{"formula": "an O vacancy in a stack of monoclinic HfO2(010) between TiN(001) electrodes with 7.5 more O per nm²", "case": "4.1 Å from the electrode's outer plane at interface 1, in the monoclinic HfO2, at a site bonded to 3 Hf, 9.4×10¹³ per cm²", "xc": "HSE", "remark": "one site in one model; the defect moves or rebonds away from this site; includes another atom's leaving its site; only metastable here; includes a wider rearrangement of the stack; not checked against measurements", "formation energy at the metal gate Fermi level, chemical potential from O2 molecules [eV]": 5.85, "scavenging energy of this site's O into the electrode onto an inner N site, the displaced N moving towards or into the interface (negative if favorable) [eV]": 5.28, "O scavenging energy, site to pre-existing electrode N vacancy (negative if favorable) [eV]": 1.11, "ΔE for O transfer from this site to the nearest interface (negative = exothermic) [eV]": 3.58}